Calculated properties

the gas-phase dissociation Mo(CO)5(OH2)⁺ → Mo(CO)5 + H2O⁺ by ωB97M-V//ωB97X-D3(BJ) (remark: not checked against measurements; far from the other functionals) → ΔE of dissociation at 0 K 6.08 eV
melt-quenched amorphous InGaZnO4 (quench rate 270 K/ps), Ga atom (bonded to 4 O; 3.66 Å from the defect) at interstitial H (charge +1; as a hydroxyl; nearest metals Zn at 2.6 Å, In at 2.6 Å, In at 2.7 Å, Ga at 3.4 Å and Ga at 3.4 Å) by LAK on r²SCAN geometries (remark: such values missed their lab check; a learned potential made the glass) → NQCC C_Q for Ga-71 18.3 MHz
amorphous multicomponent oxide with In, Ga and Zn cations in a mole ratio of 10:1:1, Zn atom (bonded to 4 O at 1.89 to 2.04 Å), quenched, defect-free, sample ID 4 by r²SCAN (remark: such values missed their lab check; a learned potential made the glass) → C_Q (e²qQ/h) of ⁶⁷Zn -18.8 MHz, EFG asymmetry parameter η 0.66
sigma-5 (310)[001] symmetric tilt grain boundary in fcc Ir with Ru impurity, Ir-site substitution, d = 0.6 Å from the GB plane, GB area per solute 0.94 nm² by r²SCAN (remark: this method missed its lab check) → dopant or impurity segregation energy, bulk Ir substitutional site as zero (negative if trapped) 0.24 eV
free-standing Al2O3(100) (θ parent phase, C2/m, thickness of 6 cation layers), 2×1 slab supercell, top and bottom each binding 2 NH3 per 33 Å² cell, (hkl) in the 11.8 × 2.9 × 5.6 Å setting by PBEsol on r²SCAN+rVV10 geometries (remark: not checked against measurements; some molecules are loosely bound and turn easily; sensitive to the arrangement of H) → absolute vacuum-level difference between the two surfaces 0.00 eV
the gas-phase dissociative ionization e⁻ + InMe2(Me-amd) → InMe2⁺ + Me-amd + 2 e⁻, Me-amd: N,N'-dimethylacetamidinato by r²SCAN-D4//ωB97X-D3(BJ) (remark: not checked against measurements) → E_th (thermochemical, 0 K) 9.29 eV
amorphous In-Ga-Zn oxide (In:Ga:Zn = 2:2:1), Ga atom (bonded to 5 O; 3.87 Å from the defect) at interstitial H (charge -1; as H on metal; nearest metals Zn at 1.6 Å, In at 1.9 Å, In at 3.0 Å, Zn at 3.3 Å and Zn at 3.3 Å) by HSE06 on r²SCAN geometries (remark: such values missed their lab check; a learned potential made the glass; usually not the lowest form at this charge; includes a lasting rearrangement of the glass) → NQCC C_Q for Ga-71 27.9 MHz
heavily doped β-Ga2O3 (C2/m) in which Sn occupies 2.5% of the Ga positions (N_Sn = 9.5×10²⁰ cm⁻³), neutral dopant in a periodic supercell, site coordinated by 6 O, undoped r2SCAN lattice parameters, without SOC by LAK on r²SCAN geometries (remark: not checked against measurements) → ratio of doped to pristine band group velocity at the Fermi level, with supercell folding corrected for 1, unfolded spectral weight at the Fermi wave vector k_F 97 %, Sn band character at E_F 4.2 %, contribution of the replaced host atom to the band at the Fermi surface before doping 1.3 %
amorphous multicomponent oxide with In, Ga and Zn cations in a mole ratio of 2:3:1, In atom (bonded to 5 O; to 6 O without the defect; 2.50 Å from the defect) at an O vacancy holding two H (charge +2; as one H on metal and a hydroxyl; the missing O was bonded to 2 In, 1 Ga and 1 Zn; nearest metals Ga at 1.8 Å, In at 2.2 Å, Zn at 2.5 Å, In at 2.5 Å and In at 3.6 Å) by r²SCAN (remark: not checked against measurements; a learned potential made the glass; without the cell's charged background, about 0.2 eV higher per unit of positive charge; with the core hole its sign may differ) → initial-state contribution to the In 1s binding energy shift from the average over In atoms in the defect-free film 0.50 eV, initial-state indium 1s core-electron binding energy minus that of the same atom without the defect 0.61 eV
cation-codoped polar orthorhombic HfO2 containing Ga (12.5% of cation sites) and Nb (12.5% of cation sites), stress-free, single Hf24Ga4Nb4O64 special quasirandom structure, collective polarization reversal through the nonpolar tetragonal intermediate by r²SCAN+rVV10 (remark: the tetragonal structure is distorted) → mean displacement of the anion sublattice relative to the cation sublattice 0.417 Å, anion effective charge Z_eff averaged over its displacement -1.94 e
HfZrO4 (space group Pc, monoclinic), Ga_{Hf}, polar orthorhombic phase, Hf and Zr in alternate (001) planes, charge 0, spin 1/2, about C1 symmetry, nucleus: O with 1 Ga at 2.03 Å, 1 Hf at 2.36 Å and 1 Zr at 2.36 Å, with the most spin by DD-PBE0 on HSE06 geometries (remark: a lower, rearranged state exists) → ¹⁷O isotropic hyperfine coupling constant -45.7 MHz, ¹⁷O anisotropic HFCC A_aniso (A∥ = A_iso + 2A_aniso) -121 MHz, oxygen-17 quadrupole coupling constant (QCC) -12.7 MHz, net unpaired spin inside the atomic Voronoi polyhedron 0.804 electrons
a free-standing (111) film of 2 cation layers cut from rhombohedral (R3) HfO2, indexed on a 5.1 × 5.1 × 5.1 Å cell, bare, faces named by its polarization as cut by one-shot HSE06 on r²SCAN+rVV10 orbitals and geometries (remark: not checked against measurements; the film left that phase as it relaxed, and what it became depends on the search) → surface excess energy per unit area relative to the parent crystal, averaged over both sides 0.998 J/m², relative energy ΔE referenced to monoclinic P21/c bulk 896.9 meV per cation
bare C54-TiSi2(001), reaction [C4H9S]* + MoCl5 → Cl* + [C4H9S]MoCl4 at a full inhibitor layer of butanethiol (bound by BuSH → C4H9S* + H*; 5.1 per nm²), 1.57 nm² cell by optB88-vdW//r²SCAN+rVV10 (remark: not checked against measurements; from a constrained structure, not a true saddle; other bonds change too; the slab has a lower form) → TS energy relative to separated reactants -0.03 eV
the reaction CH3CCHCC* → CH3CCH* + C2* on Mo(321) by harmonic transition-state theory on rev-vdW-DF2 (remark: this method missed its lab check on barriers; the barrier may be far too high, as the path may not begin at the reactant's lowest pose) → log10 of the forward rate constant in s⁻¹ at 200 °C 6.1, log10 of the forward rate constant in s⁻¹ at 300 °C 7.3, log10 of the forward rate constant in s⁻¹ at 400 °C 8.1, log10 of the reverse rate coefficient in s⁻¹ per surface site at 300 °C, for unit coverages of the reacting species 1.2
α-Ga2O3 (space group R-3c, rhombohedral), Al_{Ga}, charge state 0, 1×10²⁰ defects per cm³ by HSE06 (partly with r²SCAN force constants) + T-matrix and Boltzmann transport (remark: the same calculation in r2SCAN missed its lab check) → κ_L (⊥ c, 300 K) 13.9 W/m·K, c-axis lattice thermal conductivity κ_L at 300 K 15.3 W/m·K
the gas-phase dissociative ionization e⁻ + ZnCp → Zn⁺ + Cp + 2 e⁻ by B2GP-PLYP-D3(BJ)//ωB97X-D3(BJ) (remark: not checked against measurements) → E_th (thermochemical, 0 K) 10.02 eV
OH-containing amorphous SiO2 (OH/Si molar ratio 1/6, cell composition Si36O75H6), one He atom, energetically preferred site in one glass model, centered 3.04 Å from the nearest atom of the unperturbed network, closest approach He–O at 3.05 Å by r²SCAN on r²SCAN+rVV10 geometries (remark: not checked against measurements; the glass is a bond-switching model) → gas insertion energy E_ins (w.r.t. the free gas, negative for binding) 0.00 eV
the gas-phase insertion Ti(CH3)Cl3 + SiH2 → Ti(SiH2Cl)(CH3)Cl2 by ωB97X-D3(BJ) → length of the reacting Ti–Cl bond in the first reactant 2.17 Å, MBO of the reacting Ti–Cl bond in reactant 1 1.15, Hirshfeld charge of Ti in the first reactant 0.45 e
2H-WS2 (P63/mmc) with Cl on 6.25% of the S sites (2.3×10²¹ cm⁻³), bulk layered crystal, periodic array of neutral dopants, at the undoped r2SCAN+rVV10 lattice, no spin-orbit coupling by r²SCAN on r²SCAN+rVV10 geometries (remark: not checked against measurements) → height of the Fermi level above the conduction band bottom for rigid-band doping of the pure crystal to the same free-electron density 0.272 eV, rigid-band DOS at E_F of the host at the same n-type carrier concentration 1.6e+22 per eV per cm³
gaseous SeCl, name: selenium monochloride by binary-encounter-Bethe (BEB) theory on Hartree-Fock orbitals with an ωB97M-V threshold (remark: not checked against measurements) → σ_ion (total, electron impact, 70 eV) 7.15 Å², σ_ion (total, electron impact, 100 eV) 6.71 Å², σ_ion (total, electron impact, 200 eV) 5.04 Å², σ_ion (total, electron impact, 500 eV) 2.83 Å², σ_ion (total, electron impact, 1000 eV) 1.68 Å²
gas-phase dissociation Ru(CO)3(thf) → Ru(CO)3 + THF, thf: tetrahydrofuran by ωB97M-V//ωB97X-D3(BJ) (remark: not checked against measurements) → bond dissociation energy at 0 K 1.22 eV
O-deficient Al-doped monoclinic ZrO2 (P21/c), 6.25% of cations replaced by Al, 1.56% of O sites vacant to balance the dopant and 1.56% more vacant and uncompensated, fully relaxed, single Zr30Al2O62 SQS by r²SCAN+rVV10 (remark: not checked against measurements) → theoretical energy gap (counting any defect levels) 1.16 eV
gaseous W(NO), name: nitrosyltungsten by binary-encounter-Bethe (BEB) theory on Hartree-Fock orbitals with an ωB97M-V threshold (remark: not checked against measurements; Hartree-Fock's electronic state may differ from DFT's; a ground state's spin is unsure; spin-contaminated) → σ_ion (total, electron impact, 8 eV) 0.00545 Å², σ_ion (total, electron impact, 10 eV) 0.413 Å², σ_ion (total, electron impact, 12 eV) 1.31 Å², σ_ion (total, electron impact, 15 eV) 2.57 Å², σ_ion (total, electron impact, 20 eV) 4.34 Å², σ_ion (total, electron impact, 30 eV) 6.65 Å²
gas-phase abstraction reaction of AlH(CH3)2 with CH3 to give AlH(CH2)(CH3) and CH4 by CCSD(T)//ωB97X-D3(BJ) (remark: the same calculation in ωB97M-V missed its lab check on activation energies) → ΔH‡ (298 K, doublet path, vs. separated reactants) 47.0 kJ/mol
ZrB2 (space group P6/mmm, hexagonal), vacancy-mediated migration of Cu, substitutional on the Zr site, paired with V_Zr by r²SCAN (remark: not checked against measurements; may not be converged with the cell's size) → binding energy of the solute–vacancy pair (positive values mean binding) -0.15 eV
SiI4 adspecies on the Si termination of Mo5Si3(110) by rev-vdW-DF2 → ZPE change on adsorption 0 eV, Bader charge on the adsorbate (net) -0.56 e, Δφ on adsorption at 1.01 nm² per adsorbate -0.14 eV, largest harmonic frequency of the adsorbed species 297 cm⁻¹
the gas-phase reaction Mo(N(CH3)2)4 + SiH3NHSiH3 → Mo(N(SiH3)2)(N(CH3)2)3 + HN(CH3)2, second reactant: a molecular model of an imide bridge; surface modeled: silicon nitride by ωB97X-D3(BJ) → length of the reacting Mo–N bond in the first reactant 1.93 Å, MBO of the reacting Mo–N bond in reactant 1 0.96, Hirshfeld charge of Mo in the first reactant 0.64 e, bond distance d(H–N) (reactant 2, reacting bond) 1.01 Å, Mayer bond index for the H-N bond that reacts in the second reactant 0.91
a-SiO2 with an OH site density of 4.1 sites/nm², reaction O-H* + MoO2Cl2 → O-MoO2Cl* + HCl at a full inhibitor layer of trimethoxy(propyl)silane (bound by Si(nPr)(OMe)3 + H* → SiC5H13O2* + CH4O; 2.8 per nm²), less one molecule per cell,, surface cell area 1.45 nm², p = 10 Pa by transition-state theory on optB88-vdW//r²SCAN+rVV10 (remark: not checked against measurements; one patch of a glass that a learned potential made; the slab has a lower form; with estimated vibrations) → log10 of net reaction events per site per second at 250 °C, disregarding competing reactions 0.4, log10 of net reaction events per site per second at 400 °C, disregarding competing reactions 0.2, log10 of net reaction events per site per second at 550 °C, disregarding competing reactions 0.1
(2×1)-reconstructed Si(100) surface with one Si–NH2 and one Si–H per dimer, all Si–NH2 on the same side of the row, surface Si atom (bonded to 3 Si, and to Cl of the adsorbate; 1.8 Å below the adsorbate-free surface's top heavy atom) beside reacted Cl2 (split into Cl (on Si) and Cl (with no bond to the surface)), 0.85 nm⁻² coverage by r²SCAN+rVV10 (remark: other products may be lower) → shortest Si–Si bond length 2.34 Å, Si-Si bond length (max) 2.44 Å, d(Si–Cl_ads) 2.12 Å
Ge-doped monoclinic ZrO2 (P21/c) with 25% of cation sites substituted, fully relaxed, single Zr24Ge8O64 SQS by HSE (remark: not checked against measurements; the monoclinic phase is strongly distorted) → theoretical energy gap (counting any defect levels) 5.10 eV
Ni3Sn (space group Pmmn, orthorhombic), r2SCAN-relaxed structure, a < c < b by r²SCAN+SOC → average Fermi velocity 4.21 ×10⁵ m/s
the gas-phase reaction CH3C(O)OH + SiCl(OSiH3)3 → HCl + Si(OSiH3)3(OC(O)(CH3)), second reactant: a molecular model of a chloride; surface modeled: silica by PBE0-D3(BJ)//ωB97X-D3(BJ) (remark: not checked against measurements) → Δ‡H at 298 K (singlet PES, referenced to separated reactants) 59.6 kJ/mol